{"compound": "SrHfAu8Sb4", "space_group": "#12", "method": "rSCAN", "average DOS within approximately ±0.4 eV of the Fermi level [states/eV per atom]": 0.377}
{"compound": "pyrite-type MgTe2", "space_group": "#205", "system": "(111)-plane biaxial strain: +1.5%", "method": "MACE-MPA-0 (machine-learned potential)", "total energy per atom referenced to zero strain [meV/atom]": 2.913, "⟨σ∥⟩ (tension positive) [GPa]": 1.007}
{"compound": "SnZnS2", "space_group": "P-6m2", "system": "at 0.5 GPa", "method": "GLLB-SC", "mh* (harmonic average over directions) [mₑ]": 0.534}
{"compound": "10H-ZnS", "system": "(0001)-plane biaxial strain: +0.8%", "method": "DFT (LDA)", "theoretical bandgap [eV]": 2.13, "expt.": "unstrained ZnS (zinc blende, F-43m): band gap = 3.7 eV"}
{"compound": "Sc2InGaO6", "space_group": "#164", "system": "+1.6% (0001) biaxial strain, out-of-plane dimension fixed", "method": "rev-vdW-DF2", "mh* (harmonic average over directions) [mₑ]": 0.650}
{"compound": "HfZrFe2Al2", "space_group": "#189", "method": "PET-OMat-S (machine-learned potential)", "remark": "without LO-TO splitting", "highest-frequency Γ mode without LO–TO splitting [cm-1]": 356}
{"compound": "FeCoZnSi", "space_group": "#216", "system": "at 3 gigapascals", "method": "DFT-PBE", "length of lattice vector a [Å]": 5.748, "density [g cm⁻³]": 7.284, "mean distance to the closest neighbouring atom [Å]": 2.489, "shortest bond length from Co to its first coordination sphere [Å]": 2.489, "maximum distance from Co to its first-shell neighbors [Å]": 2.489, "ΔV/V0 [%]": -1.956}
{"compound": "Sb2STe2", "space_group": "#8", "method": "r2SCAN+D3(BJ)", "E_f [eV atom⁻¹]": -0.14}
{"compound": "La2Si3N4O3", "space_group": "P-421m", "method": "DFT (r2SCAN)", "average electron effective mass [mₑ]": 1.06}
{"compound": "La2TiNbO7", "space_group": "#40", "method": "DFT (LDA)", "maximum atom-resolved spin moment [μ_B]": 0.580}
{"compound": "In2Au2O3S3", "space_group": "C2", "system": "-1% biaxial strain in the (100) plane", "method": "SevenNet-0 (machine-learned potential)", "volume per atom [Å³ per atom]": 19.1}
{"compound": "Ni7Al2Pb2", "space_group": "#187", "method": "MACE-MPA-0 (machine-learned potential)", "volume per atom [Å³ per atom]": 14.3}
{"compound": "Hg3SeTe2", "space_group": "#156", "method": "DFT (LDA)", "lowest optical phonon frequency at Γ (imaginary shown as negative) [cm-1]": 19.26}
{"compound": "CuPt-ordered In2SbAs", "system": "(0001)-plane biaxial strain: -1.2%", "method": "DFT-PBE", "remark": "doubtful", "average DOS within approximately ±0.2 eV of the Fermi level [states/eV per atom]": 0.028}
{"compound": "MnMoP2", "space_group": "#187", "system": "at 3 gigapascals", "method": "DFT (LDA)", "average DOS within approximately ±0.4 eV of the Fermi level [states/eV per atom]": 0.499, "maximum atom-resolved spin moment [μ_B]": 1.709}
{"compound": "In3GaAl3P7", "space_group": "#160", "method": "GFN1-xTB (tight binding)", "elastic tensor component C44 [GPa]": 26.43}